## Li₂SrSiTe₄ (I4̄2m)
r²SCAN+rVV10 results
stiffness coefficient c$_{11}$: 56.1 GPa
stiffness coefficient c$_{12}$: 21.8 GPa
stiffness coefficient c$_{13}$: 21.4 GPa
stiffness coefficient c$_{33}$: 37.7 GPa
stiffness coefficient c$_{44}$: 17.1 GPa
stiffness coefficient c$_{66}$: 17.1 GPa

## C$_3$H$_9$ClN$_2$O$_2$ (P2$_1$, No. 4)
r²SCAN+rVV10 results
stiffness coefficient c$_{46}$: 1.4 GPa

## Hf5C4O (C2/m)
r²SCAN results
stiffness coefficient c$_{11}$: 469 GPa
stiffness coefficient c$_{12}$: 122 GPa
stiffness coefficient c$_{13}$: 121 GPa
stiffness coefficient c$_{22}$: 498 GPa
stiffness coefficient c$_{23}$: 110 GPa
stiffness coefficient c$_{33}$: 484 GPa

## BeBrCl (Ima2, No. 46)
r²SCAN+rVV10 results
stiffness coefficient c$_{11}$: 64.9 GPa
stiffness coefficient c$_{12}$: 3.6 GPa
stiffness coefficient c$_{13}$: 6.3 GPa
stiffness coefficient c$_{22}$: 13.8 GPa
stiffness coefficient c$_{23}$: 7.7 GPa
stiffness coefficient c$_{33}$: 15.1 GPa